Calculated properties

| Formula | Case | Method | Remark | Result |
|---|---|---|---|---|
| an As dangling bond (backed by one As, one Ga and one In) near the interface of Al2O3 on As-terminated In0.5Ga0.5As(001) | 1.3 Å into the In0.5Ga0.5As from interface 1, the upper As-terminated (001) face of In0.5Ga0.5As against Al2O3, total charge 0, reaction: among the atoms of As-H + HCl, a step that breaks As-H and As-H and forms H-H | r2SCAN meta-GGA | one path at one site in one model; a more direct path may be much lower; not checked against measurements | TS energy vs. isolated neutral passivated site + HCl(g) 0.97 eV |
| threefold-coordinated Ga atom with one dangling bond and three N neighbours, near the interface between SiO₂ and the polar faces of GaN | 0.7 Å into the GaN from interface 1, the Ga face, (0001), of GaN against SiO2, total charge 0, reaction: among the atoms of Ga-H + HCl, a step that breaks Ga-H and O-H and forms Ga-Cl and H-H | r2SCAN meta-GGA | one path at one site in one model; a more direct path may be much lower; not checked against measurements | TS energy vs. isolated neutral passivated site + HCl(g) -0.02 eV |
| a Ge dangling bond (backed by two Si and one Ge) near the interface of SiO2 on relaxed Si0.5Ge0.5(001) | 0.5 Å into the Si0.5Ge0.5 from interface 2, total charge 0, reaction: Ge-H + HCl → Ge-Cl + H2 | HSE06 hybrid DFT | one path at one site in one model; not checked against measurements | TS energy vs. isolated neutral passivated site + HCl(g) 1.91 eV; final-state energy relative to the isolated neutral passivated site and gas-phase HCl 0.77 eV; reaction energy referenced to isolated reactants, with the products fully separated 0.06 eV |